{"formula": "CsInMo2O8", "sg": "P-3m1", "xc": "DFT (r2SCAN)", "remark": "doubtful", "orientationally averaged effective hole mass (harmonic average) [m0]": 3.400}
{"formula": "C10H8Br2Cl2Sb2Pt", "sg": "P-1", "xc": "rVV10", "cell volume per atom [A^3/atom]": 14.8}
{"formula": "Ti3Ga5", "sg": "Pmmm", "xc": "MVS", "DOS within ~0.2 eV of EF [states/eV per atom]": 0.475}
{"formula": "Ta2W3Mo2", "sg": "R-3m", "xc": "hybrid DFT (HSE06)", "cell volume per atom [A^3/atom]": 16.2}
{"formula": "Ru6Cu2IrCo6", "sg": "Cm", "case": "+0.8% uniaxial strain along [001]", "xc": "HISS", "remark": "not the ground state", "DOS within ~0.4 eV of EF [states/eV per atom]": 0.417, "spin polarization around the Fermi energy [%]": -27.54, "maximum local spin moment [Bohr magnetons]": 2.406}
{"formula": "Ti5Co4Pt", "sg": "P4/mmm", "xc": "rMS-RPBEl", "magnetic moment [μB/atom]": 0.35}
{"formula": "Ge3Bi2Se6", "sg": "R3m", "case": "at 0.5 GPa", "xc": "rev-vdW-DF2", "calculated band gap Eg [eV]": 0.00}
{"formula": "AmAs", "sg": "R-3m", "xc": "DFT (r2SCAN)", "remark": "not the ground state; doubtful", "GH [GPa]": 35.89, "modulus of elasticity (Hill average) [GPa]": 90.05, "elastic constant C11 [GPa]": 108.8, "elastic constant C12 [GPa]": 28.75, "elastic constant C13 [GPa]": 47.17, "elastic constant C33 [GPa]": 86.39}
{"formula": "1T-ZrTe2", "sg": "P-3m1", "case": "-2% uniaxial strain along [11-20]", "xc": "r2SCAN+D3(BJ)", "lattice constant a [Å]": 3.975, "c [Å]": 6.734, "mass density [g/cc]": 6.320, "mean distance to the closest neighbouring atom [Å]": 2.892, "min. Te–1NN distance [Å]": 2.892, "distance from tellurium to the furthest atom in its first coordination sphere [Å]": 2.906, "lab value": "unstrained ZrTe2 (CdI2 type, P-3m1): a = 3.95 Å; unstrained ZrTe2 (P-3m1): density = 6.38 g/cm³"}
{"formula": "C14H4Cl6N4", "sg": "P-1", "xc": "r2SCAN+D3(BJ)", "bulk modulus [GPa]": 13}
{"formula": "Pb3SnS2Se2", "sg": "Pmm2", "xc": "PET-OMAD-S (machine-learned potential)", "formation energy per atom [eV atom⁻¹]": -0.51}
{"formula": "Fe2ZrSn2", "sg": "I4/mmm", "xc": "DFT (PBEsol)", "formation energy per atom [eV atom⁻¹]": 0.01}
{"formula": "Al5PAs2Sb2", "sg": "I-4m2", "case": "on the lattice of Ga5PAs2Sb2", "xc": "DFT (PBEsol)", "elastic constant C13 [GPa]": 54.68, "elastic constant C33 [GPa]": 100.6, "elastic constant C44 [GPa]": 44.75, "Voigt-Reuss-Hill Poisson ratio ν_VRH": 0.287, "polycrystalline longitudinal sound velocity [km s⁻¹]": 5.556, "speed of sound (shear waves, polycrystal) [km s⁻¹]": 3.038}
{"formula": "mercurous iodide", "sg": "I4/mmm", "case": "at 0.5 GPa", "xc": "DFT-LDA", "conduction-band effective mass [m0]": 0.19}
{"formula": "PbZrN2", "sg": "R-3m", "xc": "DFT (r2SCAN)", "remark": "doubtful: two programs disagree under PBEsol", "wavenumber of the lowest-lying optical phonon at the Brillouin zone centre (negative if imaginary) [1/cm]": -115.4}
{"formula": "β-tin monoselenide", "sg": "Cmcm", "case": "+2% uniaxial strain along [001], other dimensions held", "xc": "rev-vdW-DF2", "orientationally averaged effective hole mass (harmonic average) [m0]": 0.086, "elastic strain energy [meV per atom]": 2.407, "uniaxial stress (tension positive) [GPa]": 1.457, "lab value": "unstrained SnSe (orthorhombic, Pnma): hole mass = 0.15 m_e (density-of-states)"}
{"formula": "SnC", "sg": "R3m", "xc": "DFT (r2SCAN)", "cell volume per atom [A^3/atom]": 16.1}
{"formula": "HgInGa4Te8", "sg": "P-42m", "xc": "DFT (PBEsol)", "DOS within ~0.4 eV of EF [states/eV per atom]": 0.353}
{"formula": "Ca2Ir4ZnPb3", "sg": "P-4m2", "xc": "DFT (r2SCAN)", "cell volume per atom [A^3/atom]": 21.5}
{"formula": "Rb2Ag2HfTe4", "sg": "C2/m", "case": "+2% biaxial strain in the (001) plane, other dimensions held", "xc": "ωB97X", "calculated direct gap Eg,dir [eV]": 4.995}
{"formula": "CrMnPd6", "sg": "P4/mmm", "case": "on the lattice of CrMnNi6", "xc": "DFT (PBEsol)", "DOS within ~0.2 eV of EF [states/eV per atom]": 0.786, "spin polarization around the Fermi energy [%]": 58.61, "maximum local spin moment [Bohr magnetons]": 3.142, "MCA energy (positive for easy-axis anisotropy) [meV per atom]": 0.016, "magnetocrystalline anisotropy energy density (positive for an easy axis) [MJ/m³]": 0.246, "orbital magnetic moment μL of the most magnetic species [Bohr magnetons]": 0.023}
{"formula": "YLuH2O2S2", "sg": "Pm", "case": "+2.4% biaxial strain in the (001) plane", "xc": "DFT (PBEsol)", "cell volume per atom [A^3/atom]": 15.0}
{"formula": "Mg2MnCl6", "sg": "C2/m", "case": "spins alternating (001) planes", "xc": "rMS-RPBEl", "remark": "doubtful: it includes the strain energy of another functional's geometry", "energy relative to the FM-initialized state [meV per Mn atom]": -0.56}
{"formula": "PdSi2", "sg": "Fm-3m", "xc": "RPA@r2SCAN", "ΔE (vs. C2/m phase) [meV per atom]": 2.68}